{"compound": "tetragonal AuC2K", "space_group": "P4/mmm, no. 123", "system": "(1 1 0) facet, film thickness 9.0 Å", "method": "PBEsol", "computed minimum direct band gap [eV]": 1.827}
{"compound": "tetragonal Ba2InSr", "space_group": "I-4, no. 82", "method": "MS-B86bl", "remark": "doubtful: it includes the strain energy of another functional's geometry", "formation energy from the elements [eV atom⁻¹]": -0.20}
{"compound": "RuPtNiAl3", "space_group": "P4mm", "system": "neutral Ni-on-Pt antisite, 24-atom cell, from the pure elements", "method": "SOGGA", "remark": "doubtful: it includes the strain energy of another functional's geometry", "formation enthalpy [eV]": 0.77}
{"compound": "NiAs-type SeTi", "system": "Mg_Ti center, substitution level 1/18", "method": "PET-OMat-S (machine-learned potential)", "energy of substitution [eV]": 0.61}
{"compound": "Rb2AcYSe4", "space_group": "P2/m", "system": "Cl substituting for Se (next to 2 Ac, 3 Rb and 1 Y), 1 in 16", "method": "HSE06", "computed largest eigenvalue gap in the neighborhood of the Fermi level [eV]": 2.962, "computed energy gap between occupied and unoccupied states [eV]": 0.000}
{"compound": "ScGe", "space_group": "Pnma", "system": "Pb substituting for Ge, 6.25% Pb", "method": "r2SCAN", "lattice constant a [angstrom]": 7.523, "b [angstrom]": 3.781, "c-axis lattice parameter [angstrom]": 5.462, "⟨d⟩ from the doped site to its 9 NNs [angstrom]": 2.926, "relative change in volume per atom [%]": 2.019}
{"compound": "In6P5As", "space_group": "C2", "system": "(100) surface, 6.3 Å film", "method": "HSE06", "surface energy γ [J m-2]": 0.72}
{"compound": "TiMnO4", "space_group": "Cccm", "system": "neutral Ti vacancy, 36-atom cell", "method": "PBEsol+DMFT", "largest local d moment surviving at long times in the paramagnet [Bohr magnetons]": 2.902, "largest equal-time local magnetic moment of any d shell [Bohr magnetons]": 3.122}
{"compound": "Zr4IrRhCo2", "space_group": "Amm2", "method": "PBEsol", "formation energy from the elements [eV atom⁻¹]": -0.56}
{"compound": "tetragonal AlO2Rb", "space_group": "I-42d, no. 122", "system": "(1 1 0) facet, film thickness 11.9 Å", "method": "SevenNet-l3i5 (machine-learned potential)", "surface energy γ [J m-2]": 1.09}
{"compound": "ZrFe2Si", "space_group": "Fm-3m", "system": "neutral Zr vacancy, 32-atom cell", "method": "PBEsol+SOC", "remark": "doubtful: the moment doesn't fit the electron count, so bands are partly filled on this k-mesh", "M_tot per cell [Bohr magnetons]": 19.75, "largest on-site spin moment [Bohr magnetons]": 2.075, "maximum absolute m_orb over all atomic sites [Bohr magnetons]": 0.050}
{"compound": "tetragonal BaGa6Ir", "space_group": "P4/mmm, no. 123", "system": "K_Ba center, substitution level 1/4", "method": "HSE06", "energy of substitution [eV]": 1.87}
{"compound": "triclinic Al4Cu4S4SeTe3", "space_group": "P1, no. 1", "method": "HSE12", "remark": "doubtful: it includes the strain energy of another functional's geometry", "mixing energy relative to CuAlSeS and CuAlTeS in the P-4 structure [meV/atom]": 5.026}
{"compound": "monoclinic CN2Na2", "space_group": "C2/m, no. 12", "system": "(1 0 0) facet, film thickness 7.1 Å", "method": "sX-LDA", "computed band gap [eV]": 2.67}
{"compound": "orthorhombic CaCu2O3", "space_group": "Pmmn, no. 59", "system": "Bi_Cu center, substitution level 1/16", "method": "PBEsol", "remark": "doubtful", "energy of substitution [eV]": 0.08}
{"compound": "tetragonal Ga2GeMgN4", "space_group": "I-42m, no. 121", "system": "(1 0 0) facet, film thickness 4.6 Å", "method": "r2SCAN", "average nearest-neighbor distance ⟨d_NN⟩ [angstrom]": 1.872, "vertical distance between the film's topmost and bottommost nuclei [angstrom]": 4.316, "minimum atomic pair distance r_min [angstrom]": 1.806}
{"compound": "tetragonal Fe3Mn2Ni3Pt2", "space_group": "P4mm, no. 99", "system": "(1 1 0) facet, film thickness 5.5 Å", "method": "r2SCAN+rVV10", "remark": "not the ground state", "magnetic moment [μ_B/atom]": 2.09}
{"compound": "tetragonal AgPt4", "space_group": "I4/m, no. 87", "method": "r2SCAN+rVV10", "formation energy from the elements [eV atom⁻¹]": 0.02}
{"compound": "Mn2Pt5Zn", "system": "(100)-oriented slab, ~8 Å thick ({110} of the parent cubic lattice), outermost Mn replaced by Fe", "method": "PBEsol", "average DOS within approximately ±0.2 eV of the Fermi level [states/eV per atom]": 0.713, "near-E_F spin polarization [%]": 0.17, "largest on-site spin moment [Bohr magnetons]": 3.740}
{"compound": "trigonal InN6Sc3Y2", "space_group": "P3m1, no. 156", "method": "HSE06", "computed largest eigenvalue gap in the neighborhood of the Fermi level [eV]": 1.395, "computed energy gap between occupied and unoccupied states [eV]": 1.395}
{"compound": "trigonal BaBiO6Pt", "space_group": "P312, no. 149", "system": "neutral Cu_i center, supercell size: 27 atoms, reference: pure elements", "method": "WC", "remark": "doubtful: it includes the strain energy of another functional's geometry", "formation enthalpy [eV]": -1.75}
{"compound": "monoclinic Se4Tl4Zr", "space_group": "C2/m, no. 12", "method": "LDA", "remark": "doubtful: it includes the strain energy of another functional's geometry", "formation energy from the elements [eV atom⁻¹]": -0.66}
{"compound": "orthorhombic GaO", "space_group": "Immm, no. 71", "system": "(1 0 0) facet, film thickness 9.8 Å", "method": "HISS", "ionisation energy [eV]": 5.48}
{"compound": "hexagonal C2SSbZr4", "space_group": "P-6m2, no. 187", "system": "(11-20) facet, film thickness 6.8 Å", "method": "vdW-DF2", "computed band gap [eV]": 0.00}